DFT results

Calculations on the Nb(CH₃O)₃F₂···CH₃OH precursor complex on the gas-phase protolysis pathway to Nb(CH₃O)₄F + HF (calculated as a singlet) with ωB97X-D3(BJ) yield a niobium–fluorine distance for the bond that the reaction cleaves of 1.94 angstrom, a Mayer bond order of the Nb–F bond broken in the reaction of 0.76, a hydrogen–oxygen distance for the bond that the reaction cleaves of 0.97 angstrom, a Mayer bond order of the H–O bond broken in the reaction of 0.92, a Nb–O distance (bond formed in the reaction) of 2.34 angstrom and a Mayer bond index of the Nb-O bond that the reaction creates of 0.30.
Calculations on the reactant complex of the gas-phase protolysis Nb(OH)F4 + H2O → Nb(OH)2F3 + HF (singlet) with ωB97X-D3(BJ) yield a niobium–fluorine distance for the bond that the reaction cleaves of 1.88 angstrom, a Mayer bond order of the Nb–F bond broken in the reaction of 0.89, a hydrogen–oxygen distance for the bond that the reaction cleaves of 0.97 angstrom, a Mayer bond order of the H–O bond broken in the reaction of 0.95, a Nb–O distance (bond formed in the reaction) of 2.31 angstrom and a Mayer bond index of the Nb-O bond that the reaction creates of 0.33.
Calculations on the pre-reaction complex of the gas-phase ligand exchange NbH₂F₃ + BH₃ → NbH₃F₂ + BH₂F (calculated as a singlet) with ωB97X-D3(BJ) yield a niobium–fluorine distance for the bond that the reaction cleaves of 1.85 angstrom, a Mayer bond order of the Nb–F bond broken in the reaction of 0.95, a boron–hydrogen distance for the bond that the reaction cleaves of 1.26 angstrom, a Mayer bond order of the B–H bond broken in the reaction of 0.67, a Nb–H distance (bond formed in the reaction) of 2.02 angstrom and a Mayer bond index of the Nb-H bond that the reaction creates of 0.27.
With ωB97X-D3(BJ), we obtain for the gas-phase protolysis Nb(NH2)F4 + NH3 → Nb(NH2)2F3 + HF a distance between the Nb and F atoms of the reacting bond in the first reactant of 1.85 angstrom, a Mayer bond index for the Nb-F bond that reacts in the first reactant of 0.92, a q_Hirshfeld(Nb) in the first reactant of 1.08 e, a bond distance d(H–N) (reactant 2, reacting bond) of 1.01 angstrom and a Mayer bond order of the reacting H-N bond in the second reactant of 1.00.